| crystal | case | method | remark | thermodynamic threshold (T = 0 K) [eV] |
|---|---|---|---|---|
| gas-phase dissociative electron attachment e⁻ + GeMe2(NH2)2 → GeMe(NH2)2 + CH3⁻ | - | r2SCAN-D4//ωB97X-D3(BJ) | not checked against measurements | 3.13 |
| polar dissociation of an isolated WFCl3 molecule to WFCl2⁺ and Cl⁻ by electron impact | - | CCSD(T)//ωB97X-D3(BJ) | not checked against measurements; a ground state's spin is unsure | 8.50 |
| gas-phase dissociative electron attachment e⁻ + AlCl2(OMe) → AlCl2⁻ + OCH3 | - | CCSD(T)//ωB97X-D3(BJ) | not checked against measurements | 2.58 |
| gas-phase dissociative electron attachment e⁻ + Ta(NtBu)(NMe2) → Ta(NMe2)⁻ + NtBu | - | r2SCAN-D4//ωB97X-D3(BJ) | not checked against measurements | 5.56 |
| gas-phase dissociative ionization e⁻ + ZrF4(OMe2) → ZrF3(OMe2)⁺ + F + 2 e⁻ | - | r2SCAN-D4//ωB97X-D3(BJ) | not checked against measurements | 12.50 |
| the gas-phase dissociative electron attachment e⁻ + EtNH2 → NH2CH2CH2 + H⁻ | parent molecule: ethylamine | CCSD(T)//ωB97X-D3(BJ) | not checked against measurements | 3.58 |
| neutral loss of NH2 on electron ionization of gaseous Ir(NH2)3 (products: Ir(NH2)2⁺ + NH2 + 2 e⁻) | - | CCSD(T)//ωB97X-D3(BJ) | not checked against measurements; a ground state's spin is unsure | 11.44 |
| the gas-phase dissociative electron attachment e⁻ + MgBr(OH) → MgBr + OH⁻ | - | PBE0-D3(BJ)//ωB97X-D3(BJ) | not checked against measurements | 2.77 |
| reaction GeF3I(g) + e⁻ → GeF3⁻(g) + I(g) | - | B2GP-PLYP-D3(BJ)//ωB97X-D3(BJ) | not checked against measurements | -0.97 |
| gas-phase electron-impact dissociative ionization e + MoCl2Br2 → MoCl2Br⁺ + Br + 2e | - | ωB97M-V//ωB97X-D3(BJ) | not checked against measurements | 11.63 |
| electron-induced heterolysis S(OH)2 → S(OH)⁺ + OH⁻ in the gas phase | - | CCSD(T)//ωB97X-D3(BJ) | not checked against measurements | 10.78 |
| electron-impact ion-pair formation from gas-phase W(C6H6)2 producing W(C6H6)⁻ and C6H6⁺ | - | r2SCAN-D4//ωB97X-D3(BJ) | not checked against measurements; a ground state's spin is unsure | 12.19 |
| gas-phase ion-pair formation e⁻ + RhCp(CO)(N2) → RhCp(CO)⁻ + N2⁺ + e⁻ | - | r2SCAN-D4//ωB97X-D3(BJ) | not checked against measurements | 15.23 |
| gas-phase ion-pair formation e⁻ + HfCl(OEt) → HfCl⁺ + OEt⁻ + e⁻ | - | PBE0-D3(BJ)//ωB97X-D3(BJ) | not checked against measurements; the spin-orbit correction may lower a closed shell slightly too much | 10.61 |
| reaction CH2SH(g) + e⁻ → CH2⁻(g) + SH(g) | parent molecule: sulfanylmethyl radical | B2GP-PLYP-D3(BJ)//ωB97X-D3(BJ) | not checked against measurements | 3.20 |
| gas-phase ion-pair formation e⁻ + SnH2Me → SnHMe⁺ (rearranged) + H⁻ + e⁻ | - | B2GP-PLYP-D3(BJ)//ωB97X-D3(BJ) | not checked against measurements | 8.49 |
| formation of the loosely bound complex GaF2(CO)⁻ and a free F atom by DEA to GaF3(CO) in the gas phase | - | CCSD(T)//ωB97X-D3(BJ) | not checked against measurements | 2.69 |
| AlH + I⁻ channel of DEA to gaseous AlHI | - | B2GP-PLYP-D3(BJ)//ωB97X-D3(BJ) | not checked against measurements | -0.66 |
| the gas-phase dissociative electron attachment e⁻ + TaHCl3 → TaHCl2⁻ + Cl | - | r2SCAN-D4//ωB97X-D3(BJ) | not checked against measurements; a ground state's spin is unsure | 3.58 |
| gas-phase reaction e + HNiPr2 → CH3⁺ + CH3CHNHCH(CH3)2 + 2e | parent molecule: diisopropylamine | CCSD(T)//ωB97X-D3(BJ) | - | 13.25 |
| gas-phase dissociative ionization e⁻ + BH2(NEtMe) → BH(NEtMe) + H⁺ + 2 e⁻ | - | r2SCAN-D4//ωB97X-D3(BJ) | not checked against measurements | 17.90 |
| gas-phase dissociative ionization e⁻ + HfF(NMe2)3 → HfF(NMe2)2 + NMe2⁺ + 2 e⁻ | - | PBE0-D3(BJ)//ωB97X-D3(BJ) | not checked against measurements; a ground state's spin is unsure; the ion is taken intact, though it has a lower isomer | 12.60 |
| gas-phase ion-pair formation e⁻ + Rh(allyl)3 → Rh(allyl)2⁺ + allyl⁻ + e⁻ | - | B2GP-PLYP-D3(BJ)//ωB97X-D3(BJ) | not checked against measurements | 8.09 |
| gas-phase dissociative electron attachment e⁻ + SiH(NHtBu) → SiH + NHtBu⁻ | - | B2GP-PLYP-D3(BJ)//ωB97X-D3(BJ) | not checked against measurements | 3.59 |